Within DFT-PBEsol, lithium calcium lutetium fluoride (LiCaLuF<sub>6</sub>) (space group P3) (+1.6% uniaxial deformation along [1-100]) is found to have a theoretical smallest direct gap of 7.687 eV.

CH<sub>3</sub>SnNO (space group Pnma) was studied in r²SCANh+SOC, where its theoretical smallest direct gap equals 5.969 eV.

Within M11, Li<sub>3</sub>SbO<sub>4</sub> (lithium orthoantimonate) (space group I4/mmm) is found to have a theoretical smallest direct gap of 9.498 eV.

Within hybrid DFT (HSE06), BiPO<sub>4</sub> (bismuth phosphate) (space group I4<sub>1</sub>/a) is found to have a theoretical smallest direct gap of 5.135 eV and a m<sub>h</sub>* (harmonic average over directions) of 0.975 m₀.

Cd2Hg3ZnS6 (space group Cm) was studied in GLLB-SC, where its theoretical smallest direct gap equals 1.083 eV.

Within r²SCANh, Sn2SeTe (space group Pmn21) (+0.8% uniaxial strain along [100]) is found to have a theoretical smallest direct gap of 1.306 eV.

Within hybrid DFT (HSE06), cesium lithium iridium oxide (Cs<sub>2</sub>LiIrO<sub>6</sub>) (space group Fm-3m) is found to have a theoretical smallest direct gap of 1.412 eV.

Within hybrid DFT (HSE06), chalcopyrite BeCN<sub>2</sub> is found to have a theoretical smallest direct gap of 5.203 eV, a shear modulus (VRH average) of 318.2 GPa, an isotropic Young's modulus in the Voigt–Reuss–Hill (VRH) scheme of 731.0 GPa, an elastic stiffness constant C<sub>11</sub> of 685.9 GPa, an elastic stiffness constant C<sub>12</sub> of 114.2 GPa and an elastic stiffness constant C<sub>13</sub> of 226.8 GPa.

Within HSE06+D3(BJ), Bi<sub>4</sub>Ge<sub>3</sub>O<sub>12</sub> (bismuth germanate) (space group I4/mmm) (+1.5% uniaxial deformation along [110]) is found to have a theoretical smallest direct gap of 3.249 eV and a median optical transition energy of 7.924 eV. When unstrained Bi4Ge3O12 (eulytite, I-43d) is measured, the band gap is 4.1 eV (298 K, approximate).

Bi<sub>2</sub>S<sub>2</sub>Sb (space group C2/m) was studied in LAK, where its theoretical smallest direct gap equals 0.756 eV.

Within HSE03, Mg<sub>4</sub>O<sub>8</sub>SiSn (space group P3m1) (-1% uniaxial deformation along [1-100]) is found to have a theoretical smallest direct gap of 4.517 eV.

C<sub>2</sub>H<sub>2</sub>N<sub>2</sub>S (space group Pnma) (at 2 GPa) was studied in PBE0, where its theoretical smallest direct gap equals 3.913 eV.